[HSE06] near-interfacial As DB site (backed by one In and two Ga) with chlorine added to it in the Al2O3/In0.5Ga0.5As(110) heterostructure, 0.6 Å into In0.5Ga0.5As from interface 1 (top (110) face of In0.5Ga0.5As, in contact with Al2O3) (remark: one site in one model; the passivant doesn't stay bonded at the defect; the defect moves or rebonds away from this site; its depth differs with its charge; this method missed its lab check): isotropic part of the 75As hyperfine tensor at the atom with the largest spin, charge state -1 = 54.8 MHz
[LAK on r2SCAN geometries] Ge-substituted BP (F-43m, 1.56% Ge occupancy on the B site, 6.7×10²⁰ cm⁻³), neutral dopants on a regular lattice, r2SCAN cell of the dopant-free crystal, SOC off (remark: the same calculation in HSE06 missed its lab check): theoretical band gap change of the undoped host at the same electron concentration in a jellium background = -0.005 eV, electron optical effective mass (undoped host, same electron concentration, jellium background) = 0.378 mₑ, bare plasma frequency ωp of the dopant-free host with equally many electrons in jellium = 1.56 eV
[harmonic transition-state theory on rev-vdW-DF2] SiH2I2* → SiHI2* + H* step on Ni/Si-terminated NiSi(111) carrying 1.9 preadsorbed N,N'-dimethylacetamidinate (Me-amd) ligands per nm², 1.54 nm² cell, Me-amd: N,N'-dimethylacetamidinate (remark: this method missed its lab check on clean surfaces' barriers; the layer rearranges into a higher form than its reference, and a lower one may exist; the search may have missed a lower arrangement of the layer; getting through the layer probably has a higher barrier; only an estimate, as no saddle converged): log₁₀(k_−1/s⁻¹), reverse step, per site with θ = 1 for each reacting adsorbate, T = 300 °C = 0.5, base-10 logarithm of the reaction probability per incident gas molecule at 300 °C, if not blocked by the layer = -0.2
[r2SCAN+rVV10] adsorbed niobium cluster of 2 atoms on clean monoclinic HfO2(-111), lowest-energy isomer identified, without surface reaction (remark: this method missed its lab check; rests on an intact structure that is metastable against reacting with the surface): binding energy per atom relative to isolated adatoms (positive = bound) = 1.25 eV, ΔE for detaching one adatom to infinite separation on the surface = 2.51 eV
[r2SCAN] interstitial H in amorphous In-Sn-Zn oxide (In:Sn:Zn = 4:1:1), charge +1, as a hydroxyl whose O is bonded to In at 2.10 Å, In at 2.19 Å, In at 2.29 Å, with the next O 1.57 Å from H (remark: a learned potential made the glass; this method's wavenumbers just missed their lab check): O-H stretching vibration wavenumber without anharmonic correction = 2756 cm⁻¹, O-H bond length = 1.012 Å, H Bader charge = 0.63 e
[HISS] bixbyite In2O3 in Ia-3, Rh on In's site, on the In site with 6 O neighbours at a mean 2.18 Å, net spin 1 μB at charge +1 and 0 μB at charge 0 (remark: such barriers missed their lab check, and real ones can be far lower): classical e⁻ capture barrier (CCD curve crossing, q_initial = +1) = 0.37 eV, Marcus barrier for conduction-band electron capture by the +1 charge state = 0.39 eV
[r2SCAN] 4H-SiC, silicon on the carbon site next to titanium incorporated on the silicon sublattice, 4H polytype, charge +3, Cs symmetry, atom: the defect's Si, with 4 C, 1 Ti and 3 Si as neighbours (remark: the ground state's spin is unsure): Einstein frequency along the stiffest axis (all other atoms fixed) = 571 cm⁻¹, middle principal Einstein frequency of the atom with the rest of the lattice held fixed = 520 cm⁻¹, lowest principal Einstein frequency of the atom with the rest of the lattice held fixed = 479 cm⁻¹
[r2SCAN] amorphous In-Ga-Zn-O (In:Ga:Zn = 3:1:1), O atom (bonded to 2 In and 1 Ga; 2.80 Å from the defect) at an O vacancy with one H 2.1 Å away (charge -1; as H on metal; the missing O was bonded to 1 In and 3 Zn; the metals nearest to the vacant site are Zn at 1.6 Å, Zn at 1.9 Å, In at 2.0 Å, Zn at 2.7 Å and Zn at 3.3 Å) (remark: such values missed their lab check; a learned potential made the glass; it may ionize in a larger cell; metals trap two of the electrons, and in HSE06 such forms are almost never as stable as charge +1): C_Q (e²qQ/h) of ¹⁷O = 3.05 MHz, EFG tensor asymmetry = 0.78
[ωB97M-V/SMD//B3LYP-D4 with 12 explicit outer waters] solution-phase equilibrium C5H7O2⁻ + [Fe(C5H7O2)(H2O)4]²⁺ ⇌ [Fe(C5H7O2)2(H2O)2]⁺ + 2 H2O (solvent: water), ligand, in any protonation state: acetylacetonate (remark: this method missed its lab check; the method's mean absolute error on like measurements is 2.5 log units): log10 of the stability constant at 25 °C = 11.2, standard reaction free energy ΔG° at 25 °C = -63.7 kJ mol⁻¹
[PBE0-D3(BJ)/SMD//B3LYP-D4] wet-etch step in which HF and H3O⁺ in water jointly break the Ge-Si bond of the SiGe cluster model GeH(OH)2-SiH3, with 3 extra waters treated explicitly, 1 mol L⁻¹ preassembled etchant, via an associative path other than the lowest path identified (remark: this method missed its lab check; ωB97M-V's barriers for Ge and SiGe are far above those from measured etch rates): effective activation Gibbs energy at 25 °C (maximum rise above the lowest preceding minimum, reactants included) = 178.4 kJ mol⁻¹
[r2SCAN] N diffusion along the bcc-Mo Σ13 (431)[-111] symmetrical tilt grain boundary (remark: this method missed its lab check): Em of interstitial N along [-111] = 0.90 eV, Em of interstitial N along [2-57] = 1.25 eV
[r2SCAN] TiTaN2 in I41/amd, Ga migration by the interstitial mechanism, an ordered alloy (remark: not checked against measurements): migration energy along [010] = 1.39 eV, 3D migration barrier = 1.69 eV, solution energy at the highest saddle point, relative to bulk Ga = 10.42 eV, relative energy of the true interstitial configuration, referenced to the most stable configuration with the atom on a host site = 1.03 eV, Em for the direct interstitial mechanism, solute never residing on a host site = 0.37 eV